Compound, Space group, Case, Functional, Result
GaAl₂P₃, Cc, -, B3LYP, V/N 21.1 Å3/atom
SrAu₃In₃, Pmmn, "neutral Va_{Au}, Au-rich", r²SCAN, defect formation enthalpy ΔHf 1.00 eV
Ba₄Zr₃O₁₀(001) surface, I4/mmm, slab: large, the study of adsorption in HSE06+D4 (starting from r2SCAN's structures), adsorption energy of fluorine from HSE06 with the D4 dispersion correction 0.86 eV
Ca3YPt4, I4/mmm, (103) surface, r²SCAN, work function Φ 2.91 eV